Calculated properties

Task: estimate the r2SCAN with HSE06 band edges result for W on Ti's site in Pb2ZrTiO6 (R3m).
Answer: number of unpaired spins in charge state +2 0.00, number of unpaired spins in charge state +1 1, number of unpaired spins in charge state 0 2 and number of unpaired spins in charge state -1 3